## Rb6SbO5Cl (space group F-43m)
r2SCAN+rVV10 results
CBM effective mass: 0.47 m₀

## MgVPd14 (space group P4/mmm)
r2SCAN results
cell volume per atom: 14.8 A^3/atom